Simulation summary

With DD-r2SCAN, we obtain for substitutional Co on the Hf site (Co$_{Hf}$) in monoclinic HfO$_{2}$ (minimum-energy configuration at every charge state) (remark: not checked against measurements) a (-/2-) thermodynamic transition level above the valence band edge of 2.59 eV, a rate of change with pressure of E$_{T}$ − E$_{V}$ for the (-1/-2) level of 31 meV/GPa and a linear pressure coefficient of E$_{CBM}$ − ε(-1/-2) of -23 meV/GPa.
With r2SCAN+rVV10, we obtain for Ta replacing one W atom in an isolated Janus WSSe monolayer of 2H type (remark: such values missed their lab check) a (0/-) thermodynamic transition level above the valence band edge of 0.51 eV, a (0/-) thermodynamic transition level below the conduction band edge of 1.34 eV and a (0/-1) transition level referenced to vacuum of -5.15 eV.
With hybrid DFT (HSE06), we obtain for substitutional P on the Se site (P$_{Se}$) in 2H-MoSe$_{2}$ (remark: may be too deep; not checked against measurements) a (0/-) thermodynamic transition level above the valence band edge of 0.25 eV and a (0/-) thermodynamic transition level below the conduction band edge of 1.16 eV.
With hybrid DFT (HSE06), we obtain for Bi on B's site in h-BN [P63/mmc] (remark: spin-orbit coupling matters here, and is left out; the host's gap may be too narrow) a (+/0) thermodynamic transition level above the valence band edge of 0.35 eV, a (+/0) thermodynamic transition level below the conduction band edge of 5.16 eV, a (0/2-) thermodynamic transition level above the valence band edge of 4.82 eV and a (0/2-) thermodynamic transition level below the conduction band edge of 0.69 eV.
Calculations on interstitial Cl in WO3 [P21/c] with hybrid DFT (HSE06) (remark: a lower state may be missing; the host's gap is unsure; this method missed its lab check) yield a (3+/+) thermodynamic transition level above the valence band edge of 1.49 eV, a (3+/+) thermodynamic transition level below the conduction band edge of 1.62 eV, a (+/-) thermodynamic transition level above the valence band edge of 2.51 eV and a (+/-) thermodynamic transition level below the conduction band edge of 0.60 eV.
Calculations on Mg substitutional at the Sn site of freestanding single-layer 1T-SnSe$_{2}$ with r2SCAN+rVV10 (remark: one charge is never the lowest in HSE06 (negative U); such values missed their lab check) yield a (0/-) thermodynamic transition level above the valence band edge of 1.05 eV, a (0/-) thermodynamic transition level below the conduction band edge of 0.05 eV, a (0/-1) transition level referenced to vacuum of -5.29 eV, a (-/2-) thermodynamic transition level above the valence band edge of 1.04 eV, a (-/2-) thermodynamic transition level below the conduction band edge of 0.06 eV and a (-1/-2) transition level referenced to vacuum of -5.29 eV.
With DD-RSH-CAM, we obtain for Ge on Hf's site in HfSiO4 [I41/amd] (remark: the carriers may be the host's own; a charge may not be stable) a (2+/0) thermodynamic transition level above the valence band edge of 1.78 eV and a (2+/0) thermodynamic transition level below the conduction band edge of 7.08 eV.
Calculations on K adatom on free-standing monolayer 2H-WS$_{2}$ with dielectric-dependent range-separated hybrid r2SCAN (remark: a shallow level, mostly set by the cell's size; depends on the cell's size; such values missed their lab check) yield a (+/0) thermodynamic transition level above the valence band edge of 2.18 eV, a (+/0) thermodynamic transition level below the conduction band edge of 0.75 eV and a (+1/0) transition level referenced to vacuum of -4.25 eV.